Computed values

| formula | space group | system | theory | remark | result |
|---|---|---|---|---|---|
| Zn atom inserted into amorphous In2O3 | - | q = +2, midgap Fermi level, mean over the most stable site in each supercell | r2SCAN+rVV10 on r2SCAN geometries | not checked against measurements; a learned potential made the glass | solution energy with respect to elemental bulk Zn -3.04 eV; solution energy relative to a free zinc atom -4.72 eV |
| Si–O bond cleavage in Si(OH)3-OSiH3 (a cluster model of SiO2) by HF2⁻ in aqueous solution | - | 3 additional explicit water molecules, 1 M etchant, associative mechanism | ωB97M-V/SMD//B3LYP-D4 | this method missed its lab check | electronic energy change on forming the reactant complex from the isolated reactants -51.4 kJ mol⁻¹; ΔE_el(separated reactants → TS1, Si–F formation + H transfer) -21.9 kJ mol⁻¹; ΔE_elec of the intermediate (adduct) vs. separated reactants -47.6 kJ mol⁻¹; electronic energy of TS2 (Si-O bond cleavage and H transfer) relative to the separated reactants -31.3 kJ mol⁻¹; E_elec(PC) rel. to isolated reactants -60.9 kJ mol⁻¹ |
| methylated a-SiO2 (SiOCH model) with 2.8 Si-CH3 and 1.4 OH per nm² | - | reaction OH* + Hthd → thd* + H2O (Hthd = 2,2,6,6-tetramethyl-3,5-heptanedione (enol)), simulation cell cross-section 1.45 nm² | r2SCAN+rVV10 | not checked against measurements; one patch of a glass that a learned potential made; the slab may have a lower form | energy of the separated products relative to the separated reactants -0.09 eV |
| nucleophilic cleavage by F⁻ of the Si–N bond in the Si(NH2)2(OH)-NHSiH3 cluster model of Si3N4 in aqueous media | - | 3 additional explicit water molecules, 1 M etchant, associative mechanism | r2SCAN-D4/SMD//B3LYP-D4 | this method missed its lab check; the change with temperature is unreliable; ωB97M-V's Si-N barriers are far below those from measured etch rates | base-10 logarithm of the per-bond Eyring rate in s⁻¹ at 80 °C and an etchant concentration of 1 mol L⁻¹ 2.5 |
| wurtzite AlN | P63mc | interstitial H next to interstitial H, charge 0, atom: N with 4 Al at 1.87 to 1.92 Å, 2.1 Å from the defect | PBEsol ΔSCF on r2SCAN geometries | such values missed their lab check | N 1s core-level binding energy shift from the defect-free crystal -0.10 eV |
| the reaction CF* → C* + F* on Ru(0001) | - | - | optB88-vdW//rev-vdW-DF2 | the same calculation in rev-vdW-DF2 missed its lab check | forward activation barrier from the adsorbed reactant 0.95 eV |
| 3C-silicon carbide | - | platinum on the carbon site | HSE06 hybrid DFT | - | most positive stable charge state 2 e; lowest stable charge state 0.00 e |
| ZrSiO4 | I41/amd | vacancy of O, charge -1, spin 1/2, about Cs symmetry, nucleus: O with 1 Si at 1.63 Å and 2 Zr at 2.14 to 2.26 Å, 3.98 Å from the atom with the most spin, mean of 2 alike | r2SCAN on HSE06 geometries | in a test radical the isotropic part was over 25% off the all-electron value | isotropic part of the ¹⁷O hyperfine tensor -9.41 MHz; ¹⁷O axial hyperfine parameter b with A∥ = a + 2b -0.94 MHz |
| cobalt disilicide | Fm-3m | tin at an interstitial site | optB86b-vdW on r2SCAN geometries | not checked against measurements; it pushes an atom of Si off its site | Sn defect formation energy (reference: elemental bulk Sn) 3.14 eV |
| In-Ga-Zn oxide (amorphous, 4:1:1 metal atomic ratio) | - | In atom (bonded to 6 O; 2.16 Å from the defect) at an O vacancy (charge +2; the missing O was bonded to 2 In and 1 Ga; nearest metals In at 2.1 Å, In at 2.2 Å, Ga at 2.2 Å, In at 3.2 Å and In at 3.9 Å) | r2SCAN meta-GGA | not checked against measurements; a learned potential made the glass; without the cell's charged background, about 0.2 eV higher per unit of positive charge; with the core hole its sign may differ | In 1s binding energy shift without final-state effects, relative to the In average in the defect-free film 0.45 eV; initial-state In 1s core-level binding energy shift relative to the same atom in the defect-free structure 0.09 eV |
| HCl adsorbed on Si-terminated Mo3Si(110) | - | - | optB88-vdW//rev-vdW-DF2 | the same calculation in rev-vdW-DF2 missed its lab check | energy of adsorption (negative = exothermic) -0.30 eV |
| C diffusion along the Σ5(310)[001] symmetric tilt GB in bcc Mo | - | - | r2SCAN meta-GGA | this method missed its lab check | energy difference between substitutional C and the most stable state of C there 2.40 eV; relative energy of interstitial C, referenced to the most stable C state there 0.00 eV |
| HfO2 | Pca21 | Ti on Hf's site next to a vacancy of Hf, in its lowest form at each charge | HSE06 hybrid DFT | not checked against measurements | relaxation volume for q = -2, E_F at the VBM 3.1 Å³; charge-state -2 relaxation volume, Fermi level pinned to the conduction band edge 0.3 Å³; ∂E^f/∂ε_biax, (001) plane, tensile ε > 0, q = -2, E_F = VBM 66 meV/%; dE^f/dε under [100] uniaxial tension, charge state -2, E_F = E_V 92 meV/% |
| interstitial Mo inside the layer in free-standing monolayer 2H-MoTe2 | - | - | HSE06 hybrid DFT | the defect holds the carrier little better than the perfect sheet does; such values missed their lab check | (-/2-) level relative to the valence band maximum 1.74 eV; (-/2-) level's depth below the conduction band minimum -0.17 eV; CTL (-1/-2) w.r.t. vacuum -3.48 eV |
| the reaction CH2C(O)CHCO* → CHC(O)CHCO* + H* on Co(0001) | - | - | optB88-vdW//rev-vdW-DF2 | not checked against measurements | ΔE_r (each adsorbed species calculated separately) 0.36 eV |
| gallium nitride | - | pair made of hydrogen at an interstitial site and arsenic on the nitrogen site, lowest formation energy configuration for each q | DD-r2SCAN | not checked against measurements | relaxation volume for q = -1, E_F at the VBM 20.9 Å³; charge-state -1 relaxation volume, Fermi level pinned to the conduction band edge 14.9 Å³; ∂E^f/∂ε_biax, (001) plane, tensile ε > 0, q = -1, E_F = VBM -345 meV/%; dE_f/dε for uniaxial stress ∥ [100] (ε > 0 in tension, q = -1, E_F = E_VBM, min. over orientations) -117 meV/%; max. dE_f/dε over orientations (uniaxial stress ∥ [100], tensile ε > 0, q = -1, E_F = E_VBM) -116 meV/% |